orthorhombic NbCoNi₂ (Amm2, orthorhombic) was studied in r²SCAN, where its shortest Ni–Ni bond length equals 2.46 angstrom, its shortest Co–Co bond length equals 2.47 angstrom, its dNN(Co–Ni) equals 2.47 angstrom, its dNN(Nb–Co) equals 2.55 angstrom and its dNN(Nb–Ni) equals 2.55 angstrom. orthorhombic TiVSi (Pnma, orthorhombic) was studied in r²SCAN, where its dNN(V–Si) equals 2.44 angstrom and its dNN(Ti–Si) equals 2.59 angstrom. tetragonal CaRhGa (P4/nmm, tetragonal) was studied in r²SCAN, where its dNN(Rh–Ga) equals 2.51 angstrom and its dNN(Ca–Rh) equals 3.01 angstrom. Within r²SCAN, monoclinic BiSc₆Se₂S₃ (C2/m, monoclinic) is found to have a dNN(Sc–S) of 2.55 angstrom, a dNN(Sc–Se) of 2.78 angstrom and a dNN(Bi–Sc) of 2.89 angstrom. Within r²SCAN, Y6CoAs2 (Imm2) is found to have a dNN(Y–Co) of 2.71 angstrom and a dNN(Y–As) of 3.07 angstrom. Within r²SCAN, cubic MgHfIrPd (F-43m, cubic) is found to have a dNN(Hf–Ir) of 2.78 angstrom, a dNN(Mg–Ir) of 2.78 angstrom and a dNN(Mg–Pd) of 2.78 angstrom. Within r²SCAN, rhombohedral Sr₃Ta₄O₁₂F₂ (R-3m, rhombohedral) is found to have a dNN(Ta–O) of 1.98 angstrom and a dNN(Sr–F) of 2.31 angstrom. orthorhombic VPN₃ (Amm2, orthorhombic) was studied in r²SCAN, where its dNN(P–N) equals 1.61 angstrom and its dNN(V–N) equals 1.93 angstrom. tetragonal SmCoIn₅ (P4/mmm, tetragonal) was studied in r²SCAN, where its dNN(Co–In) equals 2.69 angstrom and its dNN(Sm–In) equals 3.23 angstrom. monoclinic Cs₃HoY₂S₆ (C2/m, monoclinic) was studied in r²SCAN+rVV10, where its dNN(Ho–S) equals 2.75 angstrom, its dNN(Y–S) equals 2.77 angstrom and its dNN(Cs–S) equals 3.45 angstrom. Within r²SCAN, Ba3Ag4Ge4 (Immm) is found to have a shortest Ge–Ge bond length of 2.46 angstrom, a dNN(Ag–Ge) of 2.66 angstrom and a dNN(Ba–Ag) of 3.48 angstrom. Ti10ZnSb5 (I422) was studied in r²SCAN, where its shortest Ti–Ti bond length equals 2.63 angstrom, its dNN(Zn–Sb) equals 2.63 angstrom, its dNN(Ti–Sb) equals 2.76 angstrom and its dNN(Ti–Zn) equals 2.77 angstrom. tetragonal Y₃CrPd₁₂ (P4/mmm, tetragonal) was studied in r²SCAN, where its dNN(Cr–Pd) equals 2.75 angstrom, its shortest Pd–Pd bond length equals 2.75 angstrom and its dNN(Y–Pd) equals 2.87 angstrom. orthorhombic Ba₈In₃Ga₂ (Cmmm, orthorhombic) was studied in r²SCAN, where its dNN(Ba–Ga) equals 3.54 angstrom and its dNN(Ba–In) equals 3.63 angstrom. hexagonal FrSnSb (P6₃mc, hexagonal) was studied in r²SCAN+rVV10, where its dNN(Sn–Sb) equals 2.93 angstrom and its dNN(Fr–Sb) equals 3.84 angstrom. Within r²SCAN+U, MgMn2(PO4)2F2 (P1) is found to have a dNN(P–O) of 1.52 angstrom, a dNN(Mn–F) of 1.83 angstrom, a dNN(Mn–O) of 1.84 angstrom and a dNN(Mg–F) of 1.97 angstrom. SrAu2Ge2 (P4/nmm) was studied in r²SCAN, where its dNN(Au–Ge) equals 2.55 angstrom and its dNN(Sr–Ge) equals 3.41 angstrom. Ca4GeP4 (P42/nmc) was studied in r²SCAN, where its dNN(Ge–P) equals 2.34 angstrom and its dNN(Ca–P) equals 2.91 angstrom. Tl3Er2TmTe6 (C2/m) was studied in r²SCAN+rVV10, where its dNN(Er–Te) equals 3.05 angstrom, its dNN(Tm–Te) equals 3.05 angstrom and its dNN(Tl–Te) equals 3.43 angstrom. rhombohedral La₇PCl₁₂ (R-3, rhombohedral) was studied in r²SCAN+rVV10, where its dNN(La–P) equals 2.77 angstrom and its dNN(La–Cl) equals 2.85 angstrom. Within r²SCAN, orthorhombic Re₃Ge₇ (Cmcm, orthorhombic) is found to have a shortest Ge–Ge bond length of 2.46 angstrom and a dNN(Re–Ge) of 2.52 angstrom. orthorhombic In₂CrSe₄ (Imma, orthorhombic) was studied in r²SCAN+rVV10, where its dNN(Cr–Se) equals 2.59 angstrom and its dNN(In–Se) equals 2.65 angstrom. triclinic C₁₉H₁₅F₃N₂ (P-1, triclinic) was studied in r²SCAN+rVV10, where its dNN(C–H) equals 1.08 angstrom, its dNN(C–N) equals 1.29 angstrom, its shortest C–C bond length equals 1.34 angstrom, its dNN(C–F) equals 1.34 angstrom and its shortest N–N bond length equals 1.37 angstrom. monoclinic Ba₃Bi (P2₁/m, monoclinic) was studied in r²SCAN+rVV10, where its dNN(Ba–Bi) equals 3.50 angstrom.